First-principles data

hexagonal Co4TiW in P-6m2, neutral Co-site vacancy (site 3 of 3), 36-atom simulation cell, with respect to the elemental phases
functional: MACE-MPA-0 (machine-learned potential)
energy of formation: 1.71 eV

orthorhombic PdRb2Se2 in Immm, neutral interstitial Se, 35-atom simulation cell, with respect to the elemental phases
functional: SevenNet-l3i5+D3(BJ) (machine-learned potential)
energy of formation: 0.52 eV

Ba3Au2Zn2As4 in P-3m1, neutral Ba vacancy (next to 6 As and 6 Au), 33-atom cell, from the pure elements
functional: PET-OMat-S (machine-learned potential)
energy of formation: 3.21 eV

Ta3WTi2C6 in P-1, neutral Ta-on-Ti antisite, 24-atom cell, from the pure elements
functional: DFT (PBEsol)
energy of formation: 0.68 eV

monoclinic ordered MoAs0.75P0.25 in Pm, neutral interstitial As, 32-atom simulation cell, with respect to the elemental phases
functional: hybrid DFT (HSE06)
remark: doubtful: it includes the strain energy of another functional's geometry
energy of formation: 3.65 eV

monoclinic ordered WS1.5Se0.5 in Pc, neutral S-on-W antisite (next to 4 S and 2 Se), 48-atom simulation cell, with respect to the elemental phases
functional: rVV10
energy of formation: 4.99 eV

La2Ni4GeP3 in P4mm, neutral La vacancy (next to 4 Ge, 4 La, 8 Ni and 6 P), 30-atom cell, from the pure elements
functional: hybrid DFT (HSE06)
remark: doubtful: it includes the strain energy of another functional's geometry
energy of formation: 4.97 eV

Ir2CoNiAl4 in P4/mmm, neutral Al-on-Ni antisite, 32-atom cell, from the pure elements
functional: MACE-MPA-0 (machine-learned potential)
energy of formation: 1.45 eV

monoclinic Cl2O2Pb2Sr in C2/m, neutral Sr-on-Pb antisite, 28-atom simulation cell, with respect to the elemental phases
functional: rVV10
energy of formation: -3.56 eV

trigonal Cl6Cs2LiRh in P-3m1, neutral Li-on-Cl antisite, 30-atom simulation cell, with respect to the elemental phases
functional: DFT (r2SCAN)
energy of formation: 1.62 eV

tetragonal Au2SbY5 in I4/mcm, neutral interstitial Y, 32-atom simulation cell, with respect to the elemental phases
functional: SCAN+rVV10
remark: doubtful: it includes the strain energy of another functional's geometry
energy of formation: 3.13 eV

Y3PdAl5 in P31m, neutral Y-on-Al antisite (9-fold site), 27-atom cell, from the pure elements
functional: DFT (LDA)
remark: doubtful: it includes the strain energy of another functional's geometry
energy of formation: 2.57 eV

monoclinic C8Si7Ta in Cm, neutral Si-site vacancy (site 6 of 7), 32-atom simulation cell, with respect to the elemental phases
functional: hybrid DFT (HSE06)
remark: doubtful: it includes the strain energy of another functional's geometry
energy of formation: 6.01 eV

tetragonal AlNb3Ru4 in P4/mmm, neutral Nb-on-Al antisite, 32-atom simulation cell, with respect to the elemental phases
functional: hybrid DFT (HSE06)
remark: doubtful: it includes the strain energy of another functional's geometry
energy of formation: 1.58 eV

TaW3S8 in Imm2, neutral W vacancy (site 2 of 2), 24-atom cell, from the pure elements
functional: BEEF-vdW
remark: doubtful: it includes the strain energy of another functional's geometry
energy of formation: 4.80 eV

tetragonal Ag2SrTe2 in I4/mmm, neutral Ag-on-Sr antisite, 25-atom simulation cell, with respect to the elemental phases
functional: DFT (r2SCAN)
energy of formation: 4.57 eV

orthorhombic GeO8Ti2Zr in C222, neutral O-site vacancy (next to 2 Ti and 1 Zr), 72-atom simulation cell, with respect to the elemental phases
functional: DFT (LDA)
remark: doubtful: it includes the strain energy of another functional's geometry
energy of formation: 5.86 eV

trigonal C3HfNbTa in P3m1, neutral Ta-site vacancy (site 1 of 2), 48-atom simulation cell, with respect to the elemental phases
functional: optPBE-vdW
remark: doubtful: it includes the strain energy of another functional's geometry
energy of formation: 5.14 eV

tetragonal BMg3N3 in P4/mmm, neutral Mg-site vacancy (5-fold site), 56-atom simulation cell, with respect to the elemental phases
functional: DFT (PBEsol)
remark: doubtful
energy of formation: 3.16 eV

monoclinic Ge3Si7Sn2 in Pm, neutral Ge-site vacancy (site 3 of 3), 24-atom simulation cell, with respect to the elemental phases
functional: PET-OMat-S (machine-learned potential)
energy of formation: 2.37 eV

Pd5CuSn2 in Pbam, neutral Pd vacancy (site 2 of 3), 32-atom cell, from the pure elements
functional: r²SCAN+SOC
remark: doubtful: it includes the strain energy of another functional's geometry
energy of formation: 1.18 eV

cubic ClCuH3N in I213, neutral N-on-Cl antisite, 48-atom simulation cell, with respect to the elemental phases
functional: DFT (PBEsol)
energy of formation: 5.38 eV

NbTi2Si2C5 in P3m1, neutral Nb interstitial, 30-atom cell, from the pure elements
functional: SG4
remark: doubtful: it includes the strain energy of another functional's geometry
energy of formation: -2.32 eV

tetragonal BaP2Pd4Sn in P4/mmm, neutral P-on-Pd antisite, 32-atom simulation cell, with respect to the elemental phases
functional: DFT (r2SCAN)
energy of formation: 0.90 eV

Sn3Ge5 in Pmm2, neutral Sn vacancy (site 2 of 3), 32-atom cell, Sn-rich
functional: SCAN+rVV10
remark: doubtful: it includes the strain energy of another functional's geometry
energy of formation: 1.78 eV

cubic Cu3O4Y in Pm-3n, neutral Y-site vacancy, 32-atom simulation cell, with respect to the elemental phases
functional: rMS-RPBEl
remark: doubtful: it includes the strain energy of another functional's geometry
energy of formation: 6.79 eV

tetragonal InNb2Rh2Sb in I-42d, neutral Rh-on-In antisite, 24-atom simulation cell, with respect to the elemental phases
functional: hybrid DFT (HSE06)
remark: doubtful: it includes the strain energy of another functional's geometry
energy of formation: 2.77 eV

In3NP2 in Cm, neutral N vacancy (site 1 of 2), 36-atom cell, from the pure elements
functional: r²SCAN+rVV10
energy of formation: 1.26 eV

hexagonal MgPbSSe in P-6m2, neutral Se-on-Pb antisite, 32-atom simulation cell, with respect to the elemental phases
functional: DFT (LDA)
remark: doubtful: it includes the strain energy of another functional's geometry
energy of formation: 2.01 eV

monoclinic BiLiSe4Sn2 in P2/m, neutral Bi-on-Li antisite, 32-atom simulation cell, with respect to the elemental phases
functional: mBEEF
remark: doubtful: it includes the strain energy of another functional's geometry
energy of formation: 2.73 eV

monoclinic ordered Mg0.2Zn0.8S0.6Te0.4 in Cm, neutral Cu interstitial, 30-atom simulation cell, with respect to the elemental phases
functional: DFT (r2SCAN)
energy of formation: 2.02 eV

Au6Cu3Ga2 in P-1, neutral Au vacancy (next to 6 Au, 4 Cu and 2 Ga), 33-atom cell, from the pure elements
functional: DFT (LDA)
remark: doubtful: it includes the strain energy of another functional's geometry
energy of formation: 1.20 eV